First-principles data

* Br in place of one Si atom 5.0 Å below the Ni/Si-terminated NiSi(010) surface, axes b < a < c: rev-vdW-DF2 (remark: this method missed its lab check on pure metals) substitutional formation energy E_f (μ_Br from gaseous HBr minus 1/2 H2, μ_Si from bulk solid Si) 3.10 eV
* low-density a-InGaZnO4 model with ρ = 5.53 g·cm⁻³, Zn atom (bonded to 4 O; 2.48 Å from the defect) at interstitial H (charge -1; as a hydroxyl; nearest metals Zn at 2.5 Å, Zn at 2.5 Å, Zn at 2.7 Å, Zn at 3.2 Å and Zn at 3.6 Å): HSE06 on r2SCAN geometries (remark: such values missed their lab check; a learned potential made the glass; it may ionize in a larger cell; metals trap two of the electrons, and in HSE06 such forms are almost never as stable as charge +1; includes a lasting rearrangement of the glass) C_Q (e²qQ/h) of ⁶⁷Zn 10.5 MHz
* SiGe (F-43m) with Sn on 6.25% of the Si sites (1.5×10²¹ cm⁻³), ordered alloy, periodic array of neutral dopants, at the undoped r2SCAN lattice, no spin-orbit coupling: DFT-r2SCAN (remark: not checked against measurements) number of free carriers each dopant contributes to the host bands 0.00
* Si(100)-(2×1), with one F on each dimer atom, Cl atom (in BCl2; bonded to B; one of 2 alike) of reacted BCl3 (split into BCl2F (with F from the slab, with no bond to the surface) and Cl (on Si)), coverage 0.85 per nm²: PBEsol ΔSCF on r2SCAN+rVV10 geometries (remark: its lab check passed, but had no case like this; other products may be lower) EB(Cl 2p3/2) (adsorbate-free surface E_vac = 0, calibrated to one experimental line) 206.04 eV
* Ta/Ir(100) (fcc) with one Ta adatom per cell, surface area per cell: 118 Å²: DFT-r2SCAN average Ir–Ta bond length between deposited atoms and the substrate 2.68 Å
* gas-phase ion-pair process e⁻ + RhF(NH2) → RhF⁺ + NH2⁻ + e⁻: ωB97M-V//ωB97X-D3(BJ) (remark: not checked against measurements; a ground state's spin is unsure) thermochemical threshold at 0 K 11.18 eV
* pseudomorphic W on single-layer WSe2: r2SCAN+rVV10 (remark: this method missed its lab check on wetting; a form with a torn or sheared substrate is lower) per-atom energy of deposited monolayer 1 relative to the unstrained bulk metal (negative if the film wets the substrate) 4.75 eV, per-atom energy of added monolayer 2 with the unstrained bulk metal as zero -0.93 eV, excess surface energy of the monolayer-covered substrate over the bare substrate, bulk-metal reference 8.06 J/m2, average energy per atom to desorb the whole first monolayer as free atoms 3.61 eV
* Zr–Ru pair (neutral atoms, isolated), lowest electronic state found, unrestricted calculation: scalar-relativistic r2SCAN number of unpaired electrons (nα − nβ) at r = 0.3 Å 2, number of unpaired electrons (nα − nβ) at r = 0.35 Å 0.00, number of unpaired electrons (nα − nβ) at r = 0.45 Å 2, number of unpaired electrons (nα − nβ) at r = 0.5 Å 2, number of unpaired electrons (nα − nβ) at r = 0.6 Å 2, number of unpaired electrons (nα − nβ) at r = 0.7 Å 2
* amorphous Si3N4 with 4.3 NH2 and 4.3 NH per nm², reaction N-H* + AsH3 → N-AsH2* + H2, 1.16 nm² cell, gas at 10 Pa: transition-state theory on HSE06-D3(BJ)//r2SCAN+rVV10 (remark: r2SCAN+rVV10 missed its lab check on sticking probabilities; its edge-sharing tetrahedra may be unusually reactive; one patch of a glass that a learned potential made; the saddle covers only part of the step; the slab has a lower form) log10 of the net rate per site in s⁻¹ at 150 °C, ignoring competing reactions -21.8, log10 of the net rate per site in s⁻¹ at 250 °C, ignoring competing reactions -17.6, log10 of the net rate per site in s⁻¹ at 350 °C, ignoring competing reactions -14.7, log10 of the net rate per site in s⁻¹ at 450 °C, ignoring competing reactions -12.6
* reaction Al(N(CH3)2)Cl2* → Al(N(CH3)2)Cl* + Cl* on Al-terminated θ-CuAl2(001): harmonic transition-state theory on r2SCAN+rVV10//rev-vdW-DF2 (remark: the same calculation in rev-vdW-DF2 missed its lab check on barriers) base-10 logarithm of the forward reaction rate constant in s⁻¹ at 200 °C 7.8, base-10 logarithm of the forward reaction rate constant in s⁻¹ at 300 °C 8.7, base-10 logarithm of the forward reaction rate constant in s⁻¹ at 400 °C 9.3, log10 of the reverse rate constant in s⁻¹ at 300 °C, per site at unit coverages 9.4, log10 of the probability of reaction per surface impingement from the gas at 300 °C 0.0
* LaNi2Al3 (Cmcm), crystal structure from r²SCAN, lattice constants ordered c < b < a: DFT-HSE06 vF (Fermi-surface average) 5.42 ×10⁵ m/s
* bare Mo(110) slab, Cl atom (in Cl4Ta; bonded to Ta, and to 2 Mo of the surface; one of 2 alike) of the adsorbed product of the step TaCl5 → TaCl4* + Cl*, adsorbate coverage of 0.89 per nm²: r2SCAN+rVV10 (remark: the product may have lower forms) Cl–Ta bond length 2.54 Å, shortest adsorbate–surface Cl–Mo distance 2.58 Å, length of the longest bond from chlorine to surface molybdenum 2.81 Å, vertical offset Δz from the highest non-H atom of the pre-adsorption surface 2.4 Å
* dissociation of adsorbed SiCl3 into SiCl2* and Cl* on Si-terminated NbSi2(10-12): harmonic transition-state theory on optB88-vdW//rev-vdW-DF2 (remark: the same calculation in rev-vdW-DF2 missed its lab check on barriers) base-10 logarithm of the forward reaction rate constant in s⁻¹ at 200 °C 10.9, base-10 logarithm of the forward reaction rate constant in s⁻¹ at 300 °C 11.1, base-10 logarithm of the forward reaction rate constant in s⁻¹ at 400 °C 11.3, log10 of the reverse rate constant in s⁻¹ at 300 °C, per site at unit coverages 7.7
* adsorbate-free Au(111) surface, ordered monolayer of the thiol C8H18S (R-SH → RS* + ½ H2, R = octyl): r2SCAN+rVV10 on rev-vdW-DF2 geometries (remark: not checked against measurements; without the metal adatoms that real thiolates bind; without the herringbone reconstruction; a small difference, which magnifies errors) energy change per molecule added on taking the packing density from 3.92 to 4.58 per nm² (negative if energy is released) -1.3 eV, energy change per molecule added on taking the packing density from 4.58 to 5.49 per nm² (negative if energy is released) -0.4 eV
* ZrN (Fm-3m), F in an interstitial position, in 1 bar HF + 1 bar H2, provided no compound precipitates: RPBE on rescaled r2SCAN geometries (remark: not checked against measurements) log10 of the fluorine solubility (atoms per host atom) at 100 °C -47.7, log10 of the fluorine solubility (atoms per host atom) at 400 °C -28.8, log10 of the fluorine solubility (atoms per host atom) at 800 °C -19.9
* B at the (11-24)[1-100] symmetric tilt grain boundary in hcp Ru, one solute atom per 0.65 nm²: DFT-r2SCAN (remark: this method missed its lab check) minimum segregation energy over all sites, relative to an interstitial site in bulk Ru (negative if bound) -2.31 eV